DD-r2SCAN predicts that a lead-on-magnesium substitution in MgO [No. 225] (most stable configuration of each charge state) (remark: not checked against measurements) has a principal value of the isotropic elastic dipole tensor, P, for q = +2 and EF = E_VBM (positive = expansive) of 13.8 eV.
rev-vdW-DF2 gives atomic N adsorbed on Si-terminated CoSi2(111) precovered with 16.1 Si per nm² (simulation cell of 1.12 nm² in the surface plane) (remark: the surface itself rearranges) a net adsorbate charge (Bader partitioning of the electron density) of -2.30 e, an adsorption-induced work function change of -0.03 eV and a highest harmonic wavenumber of the adsorbate of 527 cm-1.
PBEsol ΔSCF on r2SCAN+rVV10 geometries predicts that a surface Ru atom (bonded to 6 Al and 4 Ru, and to N of the adsorbate; 0.1 Å above the adsorbate-free surface's top heavy atom; one of 2 alike) beside intact adsorbed benzotriazole on bare RuAl(110) (coverage 1.00 per nm²) (remark: its lab check passed, but had no case like this; its calibration, in a metal, may not carry over) has a Ru 3d5/2 binding energy (referenced to the Fermi level, calibrated to one measured line) of 278.86 eV.
scalar-relativistic r2SCAN predicts that a single gas-phase pair of neutral Rb atoms (most stable electronic state found within the spin-unrestricted approach) has a ⟨S^2⟩ at 2.2 Å separation of 0.00, a ⟨S^2⟩ at 2.4 Å separation of 0.00, a ⟨S^2⟩ at 2.6 Å separation of 0.00, a ⟨S^2⟩ at 2.8 Å separation of 0.00, a ⟨S^2⟩ at 3 Å separation of 0.00 and a ⟨S^2⟩ at 3.25 Å separation of 0.00.
TASK predicts that a Si dangling bond (backed by three Si, a centre of the Pb family) near the interface of Si2N2O on Si(001) (0.9 Å into the Si from interface 1) (remark: one site in one model; shallow levels aren't counted) has a stable charge state at the Si VBM of 0.00 e and a thermodynamically stable charge state for EF at the Si CBM of -1 e.
rev-vdW-DF2 gives the reaction Cu(dmap)2* → Cu(dmap)* + dmap* on Al-terminated θ-CuAl2(001) precovered with 1.1 dmap per nm² (1.83 nm² cell, dmap: 1-dimethylamino-2-propoxide) (remark: this method missed its lab check on clean surfaces' barriers; the surface itself rearranges; it binds differently on the clean surface) a coverage-induced shift of the transition-state energy from its clean-surface value, both relative to the gas phase of 0.45 eV.
RPBE-D3//r2SCAN+rVV10 predicts that CoCp2 adsorbed on Si(100)-(2×1), with one Cl on each dimer atom (undissociated, 0.85 molecules/nm²) (remark: not checked against measurements; the gap nearly closes, so it's sensitive to the cell and method) has an electronic adsorption energy ΔE_ads, exothermic negative of -0.89 eV.
scalar-relativistic CCSD(T) predicts that an isolated pair of neutral Sc and Mo atoms (lowest electronic state found, relative to the separate atoms) (remark: not checked against measurements) has a V(r = 0.4 Å) of 2897.2 eV, a V(r = 0.45 Å) of 2077.0 eV, a V(r = 0.5 Å) of 1530.5 eV, a V(r = 0.6 Å) of 877.5 eV, a V(r = 0.7 Å) of 522.8 eV and a V(r = 0.8 Å) of 306.7 eV.
transition-state theory on rev-vdW-DF2//r2SCAN+rVV10 predicts that the reaction O-[C3H9Si]* + Mo(MeCp)(CO)2(NO) → O-Mo(CO)2(NO)* + [C3H9Si]MeCp (Mo(MeCp)(CO)2(NO) = dicarbonyl(methylcyclopentadienyl)(nitrosyl)molybdenum) at a full inhibitor layer of (dimethylamino)trimethylsilane (bound by SiMe3(NMe2) + H* → SiC3H9* + C2H7N; 2.7 per nm²), less one molecule per cell, on a-Al2O3 (7.2 OH/nm²) (in-plane cell area 1.11 nm², pressure of the gas 10 Pa) (remark: not checked against measurements; one patch of a glass that a learned potential made; the slab has a lower form; with estimated vibrations) has a log10 of net reaction events per site per second at 150 °C, disregarding competing reactions of -33.1, a log10 of net reaction events per site per second at 250 °C, disregarding competing reactions of -27.3 and a log10 of net reaction events per site per second at 350 °C, disregarding competing reactions of -23.3.
PBEsol ΔSCF on r2SCAN+rVV10 geometries predicts that a surface Mo atom (bonded to 10 Mo, and to Cl of the adsorbate; level with the adsorbate-free surface's top heavy atom; one of 2 alike) beside reacted AlMe2Cl (split into C2H6Al (on Mo) and Cl (on Mo)) on bare (110)-oriented molybdenum surface (adsorption density 0.89 nm⁻²) (remark: its lab check passed, but had no case like this; other products may be lower) has a Mo 3d5/2 binding energy (referenced to the Fermi level, calibrated to one measured line) of 227.73 eV and an EB(Mo 3d5/2) − EB(substrate Mo 3d5/2) of -0.17 eV.
r2SCAN-D4//ωB97X-D3(BJ) gives gaseous AlMe3(AsH3) (name: (arsine)trimethylaluminium) (remark: not checked against measurements) a vertical ionization potential of 8.74 eV, an adiabatic IP of 8.00 eV, an adiabatic electron affinity (anion is a weakly bound complex of fragments) of 0.55 eV and a VDE (fragmented anion, loosely held together) of 2.66 eV.
DFT (LDA) predicts that a superlattice of alternating (001) layers of perovskite SrTiO3 and BaTiO3 (1 and 1 cation planes in turn, stress-free, space group Cm, pseudocubic axes a ≤ b, single domain at 0 K and fixed strain) (remark: the same calculation in r2SCAN+rVV10 missed its lab check; functionals disagree over twofold along one direction; the cell is polar, so this may be a frozen ferroelectric's response; omits the quantum motion that keeps real SrTiO3 non-polar) has a directionally averaged static relative permittivity εr of 228, an out-of-plane static dielectric constant of 281, a static dielectric constant ε0 in the a direction of 201, a static dielectric constant along b of 201 and a static permittivity parallel to the c axis of 281.
ωB97M-V//ωB97X-D3(BJ) gives gaseous WMe3 (name: trimethyltungsten) (remark: not checked against measurements; a ground state's spin is unsure) an adiabatic IP of 6.92 eV.
hybrid DFT (HSE06) predicts that an indium–oxygen divacancy in InGaZnO4 [No. 10] (ordered cations, In-site coordination 6 O (2.19 Å mean) and O-site coordination 3 In + 1 Zn (2.12 Å mean), magnetic moment 1 μB at charge +2 and 2 μB at charge +1, metastable structure in charge state +1) (remark: one charge is never the lowest (negative U)) has a total mass-weighted distortion ΔQ (+2/+1) of 4.70 amu^½ Å and a largest single-atom relaxation between charge states +2 and +1 of 0.32 Å.
BEEF-vdW on rev-vdW-DF2 geometries predicts that an ordered monolayer of the alcohol C18H38O (R-OH → RO* + ½ H2, R = octadecyl) on bare Ru(0001) (5.29 molecules per nm², 1 per cell) (remark: not checked against measurements) has a ΔE_rxn per molecule (vs uncoated surface + gas, negative if favourable) of -1.78 eV and a bare-surface work function Φ0 of 5.23 eV.
r2SCAN+rVV10 gives a free-standing (101) slab of polar orthorhombic (Pca21) HfO2 with 8 cation layers (c as the polar axis, uptake of 3 NH3 per surface in a 36 Å² cell) (remark: not checked against measurements; it may have no barrier to the lower form; some molecules are loosely bound and turn easily; sensitive to the arrangement of H; only metastable) a vacuum-level shift on going from the negatively to the positively polarised face of -2.51 eV and a Δ(E_vac − E_VBM) relative to the bare film (bulk VBM, mean of the two faces) of -1.34 eV.